Compound & Space group & Case & Theory & Remark & Result \\
\hline
VSeTe & - & 2D form, +3% uniaxial strain along a shortest lattice vector, other dimensions held & r2SCAN+rVV10 & - & magnetic moment per atom 0.3 μB per atom \\
NaLaSn2O6 & Fm-3m & - & MACE-MPA-0 (machine-learned potential) & - & average volume per atom 13 Å³ per atom \\
TiSiO4 & C2 & +2% biaxial strain in the (010) plane, other dimensions held & optB88-vdW & doubtful & hole effective mass mh* harmonically averaged over directions 2.012 m₀ \\
TaRu3N4 & P-3m1 & - & PBE & doubtful & magnetic moment per atom 0.1 μB per atom \\